Simulation summary

Within optB88-vdW//r²SCAN+rVV10, bis(acetylacetonato)dioxomolybdenum adsorbed on a full inhibitor layer of aniline (bound by aniline → C6H6N* + ½ H2; 4.5 per nm²) on bare TiN(100) slab (1.78 nm² of surface per supercell) (remark: not checked against measurements; its electronic state is in doubt) is found to have a non-dissociative adsorption energy (negative if bound) of -0.86 eV. Tetrakis(dimethylamido)hafnium adsorbed on a full inhibitor layer of 1-octanethiol (bound by OctSH → C8H17S* + ½ H2; 6.1 per nm²), less one molecule per cell, on bare tungsten(110) (1.48 nm² of surface per supercell) was studied in optB88-vdW//r²SCAN+rVV10 (remark: not checked against measurements), where its non-dissociative adsorption energy (negative if bound) equals -0.80 eV. Hf(NO3)4 adsorbed on a full inhibitor layer of (dimethylamino)trimethylsilane (bound by SiMe3(NMe2) + H* → SiC3H9* + C2H7N; 2.5 per nm²) on amorphous HfO2 with 6.7 OH per nm² (1.19 nm² cell) was studied in r²SCAN+rVV10 (remark: not checked against measurements; it binds more strongly between the inhibitors; one patch of a glass that a learned potential made), where its non-dissociative adsorption energy (negative if bound) equals -0.67 eV.